Simulation summary

At the DFT (r2SCAN) level, Ga$_2$Zn$_3$Ca in Cmmm, No. 65 shows a theoretical band gap of 0.00 eV.

When B2O3 (α, hexagonal, P3121) is measured, the band gap is 9.0 eV. At the DFT (r2SCAN) level, B$_2$O$_3$ (boron oxide) in Fdd2, No. 43 shows a theoretical band gap of 6.80 eV.

At the DFT (r2SCAN) level, ReNb$_3$Cs$_2$O$_{12}$ in R3, No. 146 shows a theoretical band gap of 2.43 eV.

At the hybrid DFT (HSE06) level, Te$_3$O$_5$F$_2$ in P2$_1$, No. 4 shows a theoretical band gap of 4.40 eV.

At the DFT (r2SCAN) level, K2Ag6S7 in P3 shows a theoretical band gap of 1.32 eV.

At the r²SCAN+rVV10 level, TlLuS$_2$O$_8$ in R$\bar{3}$, No. 148 shows a theoretical band gap of 5.54 eV.

According to hybrid DFT (HSE06), TiAlCsO$_4$ in Imm2, No. 44 has a theoretical band gap of 5.80 eV.

At the r²SCAN+rVV10 level, InBi$_2$S$_4$Cl in C2/m, No. 12 shows a theoretical band gap of 1.93 eV.

According to hybrid DFT (HSE06), Sr2HgWO6 in Fm-3m has a theoretical band gap of 4.05 eV.

In the lab, AgNbO3 (phase not stated) shows a band gap of 2.86 eV. According to hybrid DFT (HSE06), AgNbO$_3$ (silver niobate) in P4mm, No. 99 has a theoretical band gap of 2.78 eV.

When BiSbTeSe2 (phase not stated) is measured, the band gap is 0.3 eV (single crystal, approximate, bulk gap of topological insulator). According to hybrid DFT (HSE06), BiSbTeSe$_2$ in R3m, No. 160 has a theoretical band gap of 0.99 eV.

According to hybrid DFT (HSE06), KGe$_2$H in P3m1, No. 156 has a theoretical band gap of 1.25 eV.

According to r²SCAN+rVV10, AgCu$_2$Ti$_6$ in I4/mmm, No. 139 has a theoretical band gap of 0.00 eV.

At the r²SCAN+rVV10 level, BaK$_3$SbTe in Pmma, No. 51 shows a theoretical band gap of 0.95 eV.

According to hybrid DFT (HSE06), Ga$_2$La$_2$SrO$_7$ in I4/mmm, No. 139 has a theoretical band gap of 4.66 eV.

According to r²SCAN+D4, CdBrCl in Pnma has a theoretical band gap of 3.17 eV.